DFT results

formula, symmetry, case, functional, remark, result
Ag2AsBaSbSr, Imm2, -, r²SCAN, -, density of electronic states g(E) within roughly 0.4 eV on either side of the Fermi level 0.051 states/eV per atom; ΔE_mix vs. P-6m2 Ba2Ag2AsSb and P-6m2 Sr2Ag2AsSb 8.397 meV/atom
AgCo4MnTe5Se3, Cm, -, PBEsol, -, density of electronic states g(E) within roughly 0.4 eV on either side of the Fermi level 0.433 states/eV per atom; spin polarization near EF 0.95 %; maximum spin magnetic moment on a single atom 3.454 μ_B; ΔE_mix vs. F-43m AgCo4MnSe8 and F-43m AgCo4MnTe8 16.24 meV/atom
dinickel germanide (Ni2Ge), P6_3/mmc, "Cr substituting for Ge (Cr_Ge), 16.7% Cr substitution", r²SCAN, -, cell parameter a 3.999 Å; c-axis length 4.996 Å; average of the 11 shortest interatomic distances from the doping site 2.533 Å; volumetric strain based on volume per atom 0.247 %
Ni2O6PdRh, R3, -, PBEsol, doubtful: the cell isn't fully relaxed, density of electronic states g(E) within roughly 0.4 eV on either side of the Fermi level 0.476 states/eV per atom; spin polarization near EF 30.49 %; maximum spin magnetic moment on a single atom 1.075 μ_B
LaHf2Pd9, P4/mmm, "neutral La-on-Pd antisite (site 3 of 4), 24-atom cell, from the pure elements", r²SCAN, -, formation energy E_f 4.54 eV
In2Sn7(10-10) surface, P-31m, film thickness 14.8 Å, HSE06, -, density of electronic states g(E) within roughly 0.2 eV on either side of the Fermi level 0.403 states/eV per atom
antimony oxysulfide (Sb2OS2), Cmc2_1, "(110) surface plane, film thickness 14.8 Å", PBEsol, -, average nearest-neighbour interatomic distance 2.200 Å; slab thickness between the outermost nuclei 15.98 Å; minimum distance between any two atoms 1.953 Å
Ti2Mo3Si3, Ibam, "(010) surface, 9.7 Å film", vdW-DF3-opt1, doubtful: it includes the strain energy of another functional's geometry, γ_surf 2.81 J/m2
Ba5GaMg4(101) surface, P4/mmm, film thickness 8.1 Å, SG4, doubtful: it includes the strain energy of another functional's geometry, γ_surf 0.51 J/m2
Mn2S6Ta, C2/m, "neutral missing Mn atom (v_Mn), relative to the pure elements, supercell of 27 atoms", HSE06, doubtful: it includes the strain energy of another functional's geometry, formation energy E_f 3.30 eV
GST-124 (GeSb2Te4), R3m, "Pd substituting for Sb (Pd_Sb) (site 2 of 2), substituted fraction x = 1/8", HSE06, "doubtful: the moment doesn't fit the electron count, so bands are partly filled on this k-mesh", calculated highest occupied to lowest unoccupied eigenvalue gap 0.000 eV; total magnetization of the cell 1.5 μ_B; maximum spin magnetic moment on a single atom 0.574 μ_B
BiGaSe3(010) surface, P2_1/m, film thickness 3.9 Å, LDA, -, "calculated direct gap Eg,dir 2.021 eV"
Al2Ba2CaPt7, C2/m, "Ga substituting for Al (Ga_Al), substituted fraction x = 1/6", HSE03, -, density of electronic states g(E) within roughly 0.4 eV on either side of the Fermi level 0.311 states/eV per atom
F5MnSc, C2/c, -, r2SCAN+rVV10, -, maximum spin magnetic moment on a single atom 4.348 μ_B
majindeite (Mg2Mo3O8), -, "Zr substituting for Mg (Zr_Mg) (4-fold site), substituted fraction x = 1/4", r²SCAN, doubtful: this method may have relaxed the cell to another structure than the given one, cell parameter a 5.866 Å; c-axis length 9.987 Å; average of the 4 shortest interatomic distances from the doping site 2.080 Å; volumetric strain based on volume per atom 0.346 %
At2FLa, R3m, "sheet, 3-layer stack", r2SCAN+D3(BJ), -, cleaving energy 0.25 J/m2
In2SnTe, I-42d, "neutral missing In atom (v_In), 32-atom supercell", r2SCAN+D3(BJ), -, calculated max. energy gap near EF 0.224 eV; calculated highest occupied to lowest unoccupied eigenvalue gap 0.000 eV
CuRh5(110) surface, P4/mmm, film thickness 3.8 Å, r2SCAN+rVV10+SOC, -, density of electronic states g(E) within roughly 0.2 eV on either side of the Fermi level 2.088 states/eV per atom
F6Hg2TlW, Immm, -, TM, -, density of electronic states g(E) within roughly 0.4 eV on either side of the Fermi level 0.826 states/eV per atom
AlGa2Ru3, -, "(010) film, thickness ≈ 13 Å, indexed as {110} in the underlying cubic cell", WC, -, density of electronic states g(E) within roughly 0.2 eV on either side of the Fermi level 1.013 states/eV per atom
In6Mg5Sr(010) surface, Cmmm, film thickness 14.2 Å, PET-OMat-S (machine-learned potential), -, γ_surf 0.55 J/m2
MoSSe2TeW, P3m1, "Sb substituting for Se (Sb_Se) (site 2 of 4), substituted fraction x = 1/12", r2SCAN+D3(BJ), -, cell parameter a 3.331 Å; c-axis length 26.23 Å; average of the 3 shortest interatomic distances from the doping site 2.719 Å; volumetric strain based on volume per atom 0.271 %
CdCu2GeTe4, I-42m, "Pt substituting for Cd (Pt_Cd), substituted fraction x = 1/4", HSE06, -, calculated highest occupied to lowest unoccupied eigenvalue gap 0.000 eV
V3W5, Im-3m, "Nb substituting for V, 1 in 12", HSE06, -, density of electronic states g(E) within roughly 0.4 eV on either side of the Fermi level 0.502 states/eV per atom
zinc-blende lithium chloride, -, "neutral missing Li atom (v_Li), 54-atom supercell", r2SCAN+D3(BJ), -, total magnetization of the cell 1 μ_B; maximum spin magnetic moment on a single atom 0.164 μ_B
RuSe2, Pa-3, "(001) surface, 9.0 Å film", r²SCAN, -, average nearest-neighbour interatomic distance 2.407 Å; slab thickness between the outermost nuclei 7.347 Å; minimum distance between any two atoms 2.344 Å
AuSn3, C2, "neutral Au vacancy (site 3 of 3), 32-atom cell", HISS, -, density of electronic states g(E) within roughly 0.4 eV on either side of the Fermi level 0.370 states/eV per atom
Hg2Se2Te3Zn3(11-20) surface, R3m, film thickness 6.5 Å, HISS, -, calculated band gap Eg 2.18 eV
Cu2GeHgS3Se(010) surface, Cm, film thickness 11.7 Å, r²SCAN, -, CBM depth below vacuum 4.88 eV
In2O5Sr2, -, "(100) film, ~14 Å thick, indexed on the ordered crystal's axes, outermost Sr replaced by Pb", r²SCAN, -, valence band maximum below the vacuum level 5.01 eV
Ga2In2STe3, R3m, -, TM, -, density of electronic states g(E) within roughly 0.4 eV on either side of the Fermi level 0.374 states/eV per atom
CoMnP6, C2/m, "neutral missing Mn atom (v_Mn), relative to the pure elements, supercell of 32 atoms", MACE-MPA-0 (machine-learned potential), -, formation energy E_f 3.33 eV